Task: estimate the PET-MAD-S 1.6 (machine-learned potential) result for Y2NBi in P4/nmm.
Answer: formation energy -1.53 eV/atom

Q: What does HSE06 hybrid DFT give for Ni4Ru5Cu in P4/mmm (remark: doubtful: it includes the strain energy of another functional's geometry)?
A: The formation energy is 0.32 eV/atom.

Task: estimate the DFT-LDA result for Ga4AlN2P3 in R3m.
Answer: formation energy -0.49 eV/atom

Q: What does SCAN+rVV10 give for PtMo2Se4Te2 in P-6m2?
A: The formation energy is -0.43 eV/atom.

Task: estimate the WC result for Pb2Ge2SSe3 in Cmmm (remark: doubtful: it includes the strain energy of another functional's geometry).
Answer: formation energy -0.32 eV/atom

Task: estimate the r2SCAN meta-GGA result for VNi5As in P4/mmm.
Answer: formation energy -0.18 eV/atom

Q: What does optPBE-vdW give for Ti2ScN in R3m?
A: The formation energy is -0.94 eV/atom.

Task: estimate the DFT-LDA result for Li2SnGeTe4 in Cm.
Answer: formation energy -0.41 eV/atom